Calculated properties

compound, symmetry, method, remark, net magnetic moment [μB per atom]
orthorhombic Y7Ir5Te8, Amm2, r2SCAN+rVV10, -, 0.0
MnCu, P4/nmm, r2SCAN+rVV10, -, 0.0
triclinic MoSI, P-1, r2SCAN+rVV10, -, 0.0
monoclinic Li2NiMn2TiO8, C2/m, r2SCAN+U, -, 0.0
cubic Ba2PdTiO6, Fm-3m, DFT (r2SCAN), -, 0.0
monoclinic Ba4S3I2, C2/m, r2SCAN+rVV10, -, 0.0
rhombohedral PtI2 (platinum diiodide), R-3, r2SCAN+rVV10, -, 0.0
Aurivillius-phase barium bismuth tantalate, I4/mmm, hybrid DFT (HSE06), -, 0.0
monoclinic K3TaSnAs4, P21, DFT (r2SCAN), -, 0.0
MoCo3B2, P6/mmm, DFT (r2SCAN), -, 0.0
ScAl2, P63/mmc, DFT-PBE, -, 0.0
tetragonal Cu2MnGaTe4, I-42m, hybrid DFT (HSE06), -, 0.5
triclinic Na2HgF6, P-1, DFT (r2SCAN), -, 0.0
tetragonal K2V2As2O, I4/mmm, DFT (r2SCAN), the magnetic order is undecided, 0.6
Cs2BeS2, Ibam, HSEsol, -, 0.0
trigonal TlCr(SO4)2, P-3, DFT (r2SCAN), the magnetic order is undecided, 0.2
orthorhombic KNaSe, Pnma, hybrid DFT (HSE06), -, 0.0
PbSeO3, P21/m, DFT (r2SCAN), -, 0.0
GdMg2Cu3, P4/mmm, DFT (r2SCAN), -, 0.0
rhombohedral Cs3Zn2CoF9, R-3m, r2SCAN+U, the magnetic order is undecided, 0.2
tetragonal Sr2CoO2Cl2, I4/mmm, r2SCAN+U, -, 0.0
monoclinic NaMn2FeO6, Cm, DFT-PBE, -, 0.3
monoclinic AgAuBr4, C2/c, rev-vdW-DF2, -, 0.0
trigonal Cs2Fe2O(AsO4)2, P-3m1, r2SCAN+U, -, 0.0